Simulation summary

Formula; Space group; System; Functional; Remark; Result
wz-GaN:Ca,Nb with 8.33% Ca and 4.17% Nb as percentages of all cation sites; -; no applied stress, one SQS realization with cell contents Ga42Ca4Nb2N48; r²SCAN+rVV10; -; "average Born effective charge of Ga perpendicular to the c axis 2.68 e; mean transverse (Born) effective charge Z*_T of Ga for displacement and polarization along c 2.79 e; average Born effective charge of Ca perpendicular to the c axis 2.22 e; mean transverse (Born) effective charge Z*_T of Ca for displacement and polarization along c 2.33 e; average Born effective charge of Nb perpendicular to the c axis 3.80 e; mean transverse (Born) effective charge Z*_T of Nb for displacement and polarization along c 4.37 e"
IrSi; Pnma; Fe on Ir's site, rich limits set by the pure elements or spontaneous vacancies, ignoring other compounds; PBEsol on r²SCAN geometries; not checked against measurements; "dissolution energy of Fe from bulk Fe (Ir-rich) 0.75 eV; dissolution energy of Fe from bulk Fe (Si-rich) -0.71 eV"
a-In–Ga–Zn–O with cation ratio In:Ga:Zn = 2:3:1; -; "O atom (neighbours Ga at 1.92 Å (which has 3 O), Zn at 1.93 Å (4 O), In at 2.17 Å (6 O), In at 2.50 Å (4 O); 2.44 Å from the defect) at an O vacancy holding one H (charge -1; as H on metal; the missing O was bonded to 2 In and 2 Ga; nearest metals In at 1.6 Å, In at 2.1 Å, Ga at 2.2 Å, Ga at 2.3 Å and Zn at 3.4 Å)"; r²SCAN ΔSCF; "not checked against measurements; a learned potential made the glass; metals trap two of the electrons, and in HSE06 such forms are almost never as stable as charge +1; without the cell's charged background, about 0.2 eV higher per unit of positive charge"; O 1s BE shift vs. mean O BE of the defect-free film -0.09 eV
cubic columbium carbide; Fm-3m, No. 225; Ga diffusion by exchange with a vacancy, on the C sublattice, in a pair with one C vacancy; RPBE on r²SCAN geometries; "not checked against measurements; the ideal crystal is unstable in this method; activation energies built on it missed their lab check"; "E_m (3D) 2.59 eV; highest saddle-point energy for solute jumps, relative to the most stable solute–vacancy pair 2.59 eV"
parallel bilayer of Bi2Se3 in AbCaB BcAbC stacking; -; stacking listed bottom to top, anions in uppercase; HSE06-D3(BJ) on r²SCAN+rVV10 geometries; "not checked against measurements; sensitive to the layer spacing, which this method didn't relax"; energy relative to AbCaB CaBcA stacking 197.52 meV per unit cell
polar orthorhombic (Pca21) Hf0.5Zr0.5O2 with Sc on 3.12% of the cation sites and H on 1.56% of the anion sites; -; no applied stress, Zr16Hf15ScO63H quasirandom supercell (one configuration), homogeneous reversal via polar-spacer layer interchange; r²SCAN+rVV10; -; "mean displacement of the anion sublattice relative to the cation sublattice 0.570 Å; effective anion charge averaged over the switching path -1.94 e"
Mo(C6H6)2 on unpassivated, bare Ru(0001); -; molecular adsorbate, areal density 0.99 nm⁻²; r²SCAN+rVV10; "partly dissociated, with a bond stretched by over 18%; at best metastable, as a reacted form is lower in r2SCAN+rVV10"; "adsorption-induced deformation energy of the surface 0.42 eV; adsorbate strain energy (distortion/interaction analysis) 6.01 eV"
amorphous indium gallium oxide with an atomic In:Ga ratio of 1:5; -; "O atom (bonded to 3 Ga; 2.84 Å from the defect) at an O vacancy holding two H (charge +2; as one H on metal and a hydroxyl; the missing O was bonded to 3 Ga; nearest metals Ga at 1.8 Å, Ga at 2.1 Å, Ga at 2.1 Å, Ga at 3.1 Å and Ga at 3.6 Å)"; HSE06 on r²SCAN geometries; "such values missed their lab check; a learned potential made the glass; the sign means little, as η is near 1"; C_Q (e²qQ/h) of ¹⁷O -4.02 MHz